DFT (r2SCAN) run on Ga12 Pt7 Y2 (P-6, #174) finished: DOS(E_F) (with SOC) = 0.21 per eV per atom
DFT (r2SCAN) run on Au1 Ga4 Pd1 (P4/mmm, #123) finished: free-carrier plasma energy without interband screening = 7.89 eV, lowest of the three principal unscreened plasma energies = 7.77 eV, lowest bulk plasmon energy = 14.54 eV, plasmonic figure of merit −ε′/ε″ at 633 nm = 0.81, total solar absorptance of an opaque surface = 25 %, daylight transmission at 10 nm thickness = 29 %
r2SCAN+rVV10 run on CsCdSnCl5 (C2/c) finished: hull distance = 93 meV per atom, cohesive energy per atom = 3.05 eV per atom, density = 3.35 g cm⁻³, DFT+SOC formation energy = -1.526 eV per atom
DFT (r2SCAN) run on Ge1 S2 Se1 Y4 (P2/m, #10) finished: CIE 1976 lightness = 60, a* value = -2, b* value = 2, chroma C* = 3
DFT (r2SCAN) run on Ca1 Rh1 Sn3 (I4mm, #107) finished: orbital-resolved DOS at E_F for Ca 3d (eV⁻¹ per Ca atom) = 0.22, orbital-resolved DOS at E_F for Rh 4d (eV⁻¹ per Rh atom) = 0.37, orbital-resolved DOS at E_F for Sn 5s (eV⁻¹ per Sn atom) = 0.066, orbital-resolved DOS at E_F for Sn 5p (eV⁻¹ per Sn atom) = 0.30
DFT (r2SCAN) run on Ca1 La1 Pt4 (F-43m, #216) finished: volume-normalized absorption cross section of a small nanosphere in water (400–700 nm) = 16 μm²/μm³, volume-normalized absorption cross section of a small nanosphere in water (700–1350 nm) = 4.7 μm²/μm³
r2SCAN+rVV10 run on orthorhombic RhF6 finished: max. atomic-sphere spin moment m_s = 1.31 Bohr magnetons, energy change from the most favourable altermagnetic order to the most favourable competing order = -5.1 meV per magnetic atom
r2SCAN+U+rVV10 run on CsVCl3 (P63/mmc) finished: bulk modulus B = 22 GPa